Calculated properties

formula & space group & system & functional & remark & result & observed \\
\hline
GaP(001) & P42/mnm, No. 136 & film thickness 5.8 Å & DFT-r2SCAN & - & ionization potential 5.52 eV & GaP (F-43m): ionisation energy 5.86 eV \\
TeAsI & P21/m, No. 11 & two-dimensional crystal, number of layers: 2 & PBEsol+D3(BJ) & - & electron affinity 4.40 eV & - \\
CoPO4 & Pnma & Ir substituting for Co, 1 in 8 & DFT-HSE06 & not the ground state; doubtful: the result may owe much to the strain of another method's geometry & calculated widest gap near the Fermi level 0.500 eV; calculated gap between filled and empty levels 0.306 eV & - \\
Pb3Sn2S3Se2 & Cm & - & B3PW91 & doubtful & calculated widest gap near the Fermi level 0.785 eV; calculated gap between filled and empty levels 0.785 eV & - \\
Y2SnS & I41/amd, No. 141 & - & vdW-DF2 & - & density of states within about 0.4 eV of the Fermi level 0.282 states/eV per atom & - \\
K2OsBr6(001) & C2/m, No. 12 & film thickness 5.9 Å & vdW-DF-C09 & - & work function 4.99 eV & - \\
GeSi5C5Sn & Pm, No. 6 & Sb replacing Sn (SbSn), sublattice concentration 1/4 & HISS & - & density of states within about 0.4 eV of the Fermi level 0.065 states/eV per atom & - \\
ZrPtSSe3 & Pm, No. 6 & neutral Pt-on-Zr antisite defect (PtZr), 24-atom supercell, elemental reference states & rVV10 & - & formation energy 3.03 eV & - \\
Rb2AuCuTe2(010) & C2/m, No. 12 & film thickness 8.1 Å & DFT-HSE06 & - & surface energy 0.27 J/m2 & - \\
CsCaMnCl6(100) & C2, No. 5 & film thickness 3.5 Å & HSE12 & - & largest spin moment on one atom 3.782 μB & - \\
Pt3Ag & I4/mmm & - & DFT-r2SCAN & - & density of states within about 0.4 eV of the Fermi level 1.036 states/eV per atom & - \\
ordered AlP0.5Sb0.5 & Cm, No. 8 & - & LAK & - & calculated widest gap near the Fermi level 1.344 eV; calculated gap between filled and empty levels 1.344 eV & - \\